First-principles data

We ran r2SCAN meta-GGA on KAgP2O6 (space group P21/c) and found that its conduction-band effective mass is 0.56 m_0.
We ran r2SCAN+rVV10 on monoclinic Na2C6O6S2Cl4·2H2O (space group P2_1/c, no. 14) and found that its conduction-band effective mass is 6.70 m_0.
We ran r2SCAN+U+rVV10 on orthorhombic TiCl2F (space group Immm, no. 71) and found that its conduction-band effective mass is 2.20 m_0.
We ran r2SCAN+rVV10 on Sr4BiPI2 (space group P2/m) and found that its conduction-band effective mass is 0.43 m_0.
When C7H10O5 (space group P21) is calculated with r2SCAN+rVV10, the conduction-band effective mass is 19.00 m_0.
We ran r2SCAN+rVV10 on monoclinic BaLaO2I (space group P2_1/m, no. 11) and found that its conduction-band effective mass is 0.46 m_0.
When orthorhombic ordered TiI1.5Cl1.5 (space group Amm2, no. 38) is calculated with r2SCAN+U+rVV10, the conduction-band effective mass is 6.20 m_0.
When trigonal Rb3Mg2CdCl9 (space group P-3m1, no. 164) is calculated with r2SCAN+rVV10, the conduction-band effective mass is 0.40 m_0.
When rhombohedral Na2Ca(CO3)2 (space group R-3, no. 148) is calculated with r2SCAN meta-GGA, the conduction-band effective mass is 1.30 m_0.
We ran r2SCAN+rVV10 on Tc(HF2)F4 (space group P-1) and found that its conduction-band effective mass is 30.00 m_0.
We ran r2SCAN meta-GGA on monoclinic lanthanum(III) phosphate (LaPO4) (space group P2_1/c, no. 14) and found that its conduction-band effective mass is 34.00 m_0.
When rhombohedral FrTbTe2 (space group R-3m, no. 166) is calculated with r2SCAN+rVV10, the conduction-band effective mass is 0.44 m_0.
We ran r2SCAN+U on hexagonal MnP2O7 (space group P6_3/m, no. 176) and found that its conduction-band effective mass is 4.90 m_0.
When rhombohedral Tl4Pm3HoS8 (space group R-3m, no. 166) is calculated with r2SCAN+rVV10, the conduction-band effective mass is 1.00 m_0.
When triclinic C12H16Cl4N2O6Pt (space group P-1, no. 2) is calculated with r2SCAN+rVV10, the conduction-band effective mass is 2.70 m_0.
We ran r2SCAN+U+rVV10 on monoclinic SnVI4 (space group C2/m, no. 12) and found that its conduction-band effective mass is 1.50 m_0.
When monoclinic LiBaPuO3 (space group P2_1/m, no. 11) is calculated with r2SCAN meta-GGA, the conduction-band effective mass is 0.65 m_0.
We ran r2SCAN+rVV10 on tetragonal K5AgO2Se (space group P4/mmm, no. 123) and found that its conduction-band effective mass is 1.20 m_0.
We ran r2SCAN meta-GGA on ZnIn2S4 (space group P-42m) and found that its conduction-band effective mass is 0.22 m_0.
When Li3AlH6 (space group P21/c) is calculated with r2SCAN meta-GGA, the conduction-band effective mass is 0.55 m_0.
When Ca3TeS2 (space group P-3m1) is calculated with r2SCAN+rVV10, the conduction-band effective mass is 0.41 m_0.
We ran r2SCAN+rVV10 on rhombohedral Rb2KAg3P2 (space group R-3m, no. 166) and found that its conduction-band effective mass is 0.38 m_0.
We ran r2SCAN+rVV10 on monoclinic Sn(BF4)F (space group Cc, no. 9) and found that its conduction-band effective mass is 1.50 m_0.
We ran r2SCAN+rVV10 on Ba4CaS5 (space group R-3m) and found that its conduction-band effective mass is 0.46 m_0.
We ran r2SCAN meta-GGA on monoclinic CoGeS (space group P2_1/c, no. 14) and found that its conduction-band effective mass is 2.30 m_0.
We ran r2SCAN meta-GGA on orthorhombic La2PdO4 (space group Cmce, no. 64) and found that its conduction-band effective mass is 2.00 m_0.
When tetragonal Rb2ThBr2Cl4 (space group I4/mmm, no. 139) is calculated with r2SCAN+rVV10, the conduction-band effective mass is 20.00 m_0.
When LiBi3O4At2 (space group Amm2) is calculated with r2SCAN meta-GGA, the conduction-band effective mass is 0.39 m_0.
We ran r2SCAN+rVV10 on NH4AlBr4 (space group I41/a) and found that its conduction-band effective mass is 0.38 m_0.
We ran r2SCAN+U on triclinic LaMnGeO5 (space group P-1, no. 2) and found that its conduction-band effective mass is 3.00 m_0.
When triclinic C8H10ClN3O2 (space group P-1, no. 2) is calculated with r2SCAN+rVV10, the conduction-band effective mass is 5.40 m_0.
We ran r2SCAN+rVV10 on orthorhombic dicesium zinc tetraiodide (Cs2ZnI4) (space group Pnma, no. 62) and found that its conduction-band effective mass is 0.68 m_0.